Computed values

r²SCAN predicts that a Zn atom (neighbours O at 1.88, 1.94, 1.97 and 2.01 Å; nearest metal Ga at 2.98 Å; 5.96 Å from the defect) at an O vacancy holding one H (charge 0; as H on metal; the missing O was bonded to 4 Zn; nearest metals Zn at 1.7 Å, Zn at 2.0 Å, Zn at 2.3 Å, Zn at 2.7 Å and Zn at 3.2 Å) in amorphous gallium-zinc oxide (1:2 Ga:Zn) (remark: a learned potential made the glass; it may ionize in a larger cell; this form is never the stable one in HSE06) has a s-projected atomic spin population (PAW sphere) of 0.003 electrons, a spin-up minus spin-down p occupancy of the atom's PAW sphere of 0.004 electrons and a d-projected spin population within the atomic PAW sphere of 0.003 electrons.